Simulation summary

When Cr2SeTe (space group Amm2) (-0.75% biaxial strain in the (100) plane) is calculated with PBEsol, the density of states within about 0.4 eV of the Fermi level is 0.689 states/eV per atom, the largest spin moment on one atom is 3.110 μB, the energy relative to the unstrained cell is 0.530 meV/atom and the mean in-plane stress, positive in tension is -0.527 GPa.
When Y3Sc2AlN6 (space group P3m1) (P3m1 order with 7% unlike pairs) is calculated with LDA, the density of states within about 0.4 eV of the Fermi level is 0.041 states/eV per atom.
When Ru11Rh (space group Amm2) (+2.4% biaxial strain in the (010) plane, other dimensions held) is calculated with PBEsol, the density of states within about 0.4 eV of the Fermi level is 0.891 states/eV per atom, the energy relative to the unstrained cell is 37.70 meV/atom and the mean in-plane stress, positive in tension is 17.62 GPa.
When Ti2SiGe3 (space group C2) is calculated with PBEsol, the density of states within about 0.4 eV of the Fermi level is 0.355 states/eV per atom.
We ran PBE+D3(BJ) on Ta3NbS7Se (space group P3m1) (-1.5% biaxial strain in the (0001) plane) (remark: doubtful) and found that its density of states within about 0.4 eV of the Fermi level is 0.639 states/eV per atom.
We ran PBEsol on Ti2ZrNbGe2Si6 (space group C222) (+0.8% biaxial strain in the (010) plane) and found that its density of states within about 0.4 eV of the Fermi level is 0.292 states/eV per atom, its energy relative to the unstrained cell is 1.761 meV/atom and its mean in-plane stress, positive in tension is 2.407 GPa.
When Pd2NiCd (space group Pmm2) (spins ferromagnetic) is calculated with LDA (remark: doubtful), the density of states within about 0.4 eV of the Fermi level is 0.941 states/eV per atom and the spin polarisation near the Fermi level is -19.22 %.
When CoAl2 (space group I4/mmm) is calculated with AM05, the density of states within about 0.4 eV of the Fermi level is 0.554 states/eV per atom.
When TiVO4 (space group P21/c) (-0.5% biaxial strain in the (001) plane) is calculated with TPSS, the density of states within about 0.4 eV of the Fermi level is 0.345 states/eV per atom, the spin polarisation near the Fermi level is 97.07 % and the largest spin moment on one atom is 0.959 μB.
We ran PBE on Bi2Te (space group P-3m1) (+0.75% biaxial strain in the (0001) plane) (remark: doubtful) and found that its density of states within about 0.4 eV of the Fermi level is 0.547 states/eV per atom.
We ran r2SCAN on Cu4SnSiO8 (space group P2/m) and found that its density of states within about 0.4 eV of the Fermi level is 0.493 states/eV per atom.
When WGeSi (space group C2/m) (-2.4% biaxial strain in the (010) plane) is calculated with r2SCAN, the density of states within about 0.4 eV of the Fermi level is 0.136 states/eV per atom, the energy relative to the unstrained cell is 26.50 meV/atom and the mean in-plane stress, positive in tension is -12.79 GPa.
We ran r2SCAN on Ti2VWSi8 (space group C222) (-3% biaxial strain in the (001) plane) and found that its density of states within about 0.4 eV of the Fermi level is 0.324 states/eV per atom and its mean in-plane stress, positive in tension is -15.00 GPa.
When SeMoO6 (space group P6/mmm) is calculated with PBEsol (remark: doubtful), the density of states within about 0.4 eV of the Fermi level is 0.227 states/eV per atom.
When ZrTi6PtSi8 (space group Pm) is calculated with PBEsol, the density of states within about 0.4 eV of the Fermi level is 0.514 states/eV per atom.
We ran PBEsol on ZrTa3C4 (space group C2/m) (+0.5% biaxial strain in the (001) plane) and found that its density of states within about 0.4 eV of the Fermi level is 0.292 states/eV per atom, its energy relative to the unstrained cell is 1.201 meV/atom and its mean in-plane stress, positive in tension is 3.478 GPa.